Calculated properties

At the DFT (PBEsol) level, trigonal TaMoSi2C4 in P3m1, #156 (P3m1 ordering, 30% unlike pairs) shows a density of states within about 0.4 eV of the Fermi level of 0.425 states/eV per atom and an energy relative to the P3m1 order with 20% unlike pairs of 63.05 meV/atom.

According to DFT (PBEsol), orthorhombic FeIr3Ni2 in Cmmm, #65 has a lowest optical phonon at the zone centre (negative if imaginary) of 120.3 cm⁻¹.